DFT results

Compound & Space group & Case & Method & Remark & Substitution energy [eV] \\
\hline
NbCoAl$_5$ & P4/mmm, No. 123 & Fe at the Co position (Fe$_{\mathrm{Co}}$), 1 in 4 & HSE & - & 1.16 \\
rock-salt CdS & Fm-3m & Sr substituting for Cd, 1 in 16 & DFT-LDA & doubtful: it includes the strain energy of another functional's geometry & -3.19 \\
TiNb2 & I4/mmm & Zr substituting for Ti, 1 in 9 & r²SCAN+SOC & doubtful: it includes the strain energy of another functional's geometry & 0.11 \\
Zr$_5$Co$_2$Ga & I4/mcm, No. 140 & Cd at the Ga position (Cd$_{\mathrm{Ga}}$), 1 in 4 & GGA-PBEsol & - & 1.30 \\
SnSb$_2$Te$_4$ & R$\bar{3}$m, No. 166 & Re at the Sb position (Re$_{\mathrm{Sb}}$), 1 in 8 & DFT-LDA & doubtful: it includes the strain energy of another functional's geometry & 1.83 \\
Nb$_2$CSe$_2$ & - & N at the C position (N$_{\mathrm{C}}$) in a sheet, 1 in 9 & HSE & doubtful: the cells may differ in a second way, such as a distortion that only some of them made, so their differences needn't come from the stated change & -0.82 \\
Mg2AgInTe4 & I-42m & Si substituting for In, 1 in 4 & OFR2 & - & 1.94 \\
rutile RuO$_2$ & - & C at the O position (C$_{\mathrm{O}}$), 1 in 16 & optB88-vdW & doubtful: it includes the strain energy of another functional's geometry & 4.17 \\
ordered GaP$_{0.2}$As$_{0.6}$Sb$_{0.2}$ & R3m, No. 160 & Si at the As position (Si$_{\mathrm{As}}$) (site 1 of 3), 1 in 12 & r²SCAN & - & 1.10 \\
2H-NbSe$_2$ & - & Te at the Nb position (Te$_{\mathrm{Nb}}$), 1 in 8 & DFT-LDA & doubtful: it includes the strain energy of another functional's geometry & 3.92 \\
Cu2GeSSe2 & Cm & Sb substituting for Ge, 1 in 5 & PET-OMat-S (machine-learned potential) & - & 0.29 \\
ordered W$_{0.5}$Mo$_{0.5}$SSe & Pmn2$_1$, No. 31 & vanadium at the W position, 1 in 4 & HSE & doubtful: it includes the strain energy of another functional's geometry & -0.12 \\
Cu3Au-type TiIr$_3$ & - & Ag at the Ti position (Ag$_{\mathrm{Ti}}$), 1 in 8 & GGA-PBEsol & - & 4.90 \\
Zn$_2$Ga & I4/mmm, No. 139 & Cd at the Ga position (Cd$_{\mathrm{Ga}}$), 1 in 9 & GGA-PBEsol & - & 0.13 \\
1T-PtSe$_2$ & P$\bar{3}$m1, No. 164 & Pb at the Pt position (Pb$_{\mathrm{Pt}}$), 1 in 9 & PET-OMat-S (machine-learned potential) & doubtful: it includes the strain energy of another functional's geometry & 1.17 \\
VO$_2$(R) & - & H at the O position (H$_{\mathrm{O}}$), 1 in 16 & GGA-PBEsol & - & 3.36 \\
Ca$_4$In$_2$O & I4$_1$/amd, No. 141 & Pb at the Ca position (Pb$_{\mathrm{Ca}}$) (13-fold site), 1 in 16 & DFT-LDA & doubtful: it includes the strain energy of another functional's geometry & 1.18 \\
A15 V$_3$Pd & - & Ru at the Pd position (Ru$_{\mathrm{Pd}}$), 1 in 8 & r²SCAN & - & -0.85 \\
Cu2ZnSiS4 & Pmn21 & Fe substituting for Cu, 1 in 8 & BEEF-vdW & doubtful: it includes the strain energy of another functional's geometry & 0.89 \\
Mo$_5$Si$_3$ & C2/c, No. 15 & Ga at the Si position (Ga$_{\mathrm{Si}}$) (next to 8 Mo and 2 Si), 1 in 12 & PET-OMat-S (machine-learned potential) & - & 0.95 \\
SeS$_2$ & P1, No. 1 & Te at the Se position (Te$_{\mathrm{Se}}$) (site 1 of 2), 1 in 12 & r²SCAN+D3(BJ) & doubtful: it includes the strain energy of another functional's geometry & -0.04 \\
Cd$_4$AsSe$_2$I & I$\bar{4}$2m, No. 121 & Sb at the Se position (Sb$_{\mathrm{Se}}$), 1 in 8 & HSE & doubtful: it includes the strain energy of another functional's geometry & 2.43 \\
TiSn$_2$O$_6$ & P4$_2$/mnm, No. 136 & F at the O position (F$_{\mathrm{O}}$) (site 2 of 2), 1 in 24 & r²SCAN & - & -0.13 \\
NiAs-type TiSe & - & Ru at the Ti position (Ru$_{\mathrm{Ti}}$), 1 in 18 & GGA-PBEsol & - & 2.80 \\